Simulation summary

compound, symmetry, system, method, remark, result
F|Ge2|Br at −1% strain with 5×10¹² electrons per cm², -, -, "LDA (charged gate)", -, electric-field-induced band gap shift -7 meV; t_CET 2.38 nm
La3AsS3, C2, -, r2SCAN+rVV10, -, magnetization M 0.00 μ_B/atom
orthorhombic Ba3Mg6Bi5Sb, Pnma, -, hybrid DFT (HSE06), -, cell volume per atom 33.2 A^3/atom
PbFCl-type calcium chlorofluoride, -, -, r2SCAN+rVV10, -, E_f -3.60 eV per atom
orthorhombic magnesium thioaluminate (MgAl2S4), C222_1, -, DFT (PBEsol), -, magnetization M 0.00 μ_B/atom
Si(001) + 1 B + 2 P + 2 H − 2 Si (structure 518438), -, -, DFT (r2SCAN), -, E_rel (start = 0) -0.47 eV
tetragonal Sc2MnRh5B2, P4/mbm, -, DFT (r2SCAN), -, crystal density 8.53 g/cc; E_hull (compound itself excluded from the hull) -64 meV per atom; cohesive energy 5.94 eV per atom; density of states at the Fermi energy 0.36 per eV per atom
hexagonal LiNbTe2, P6_3/mmc, -, r2SCAN+rVV10, -, E_f -0.78 eV per atom
orthorhombic iridium monosilicide (IrSi), Cmcm, -, DFT (PBE), -, magnetization M 0.00 μ_B/atom
monoclinic strontium thioaluminate (SrAl2S4), P2_1, -, "an estimate of Eu²⁺'s light (r2SCAN+U ΔSCF and a learned potential's force constants, scaled to measurement)", -, "estimated E_em(Eu²⁺, 5d → 4f) 2.76 eV"
MgPtCu, Pnma, -, DFT (r2SCAN), -, crystal density 10.86 g/cc; cohesive energy 4.25 eV per atom; density of states at the Fermi energy 0.326 per eV per atom
tetragonal Ba2PdO2Cl2, I4/mmm, -, r2SCAN+rVV10, -, E_f -2.35 eV per atom
RhB3S3, Cm, -, DFT (r2SCAN), -, bulk elastic modulus 154 GPa
monoclinic GdIBrCl, C2/m, -, r2SCAN+rVV10, the magnetic order is undecided, magnetization M 1.75 μ_B/atom
monoclinic Ni2SbAs2P, Pm, -, DFT (r2SCAN), -, calculated band-gap energy 0.00 eV
(110) tetragonal Y2MgNi2 surface, P4/mbm, non-spin-polarized, DFT (r2SCAN), -, workfunction 3.31 eV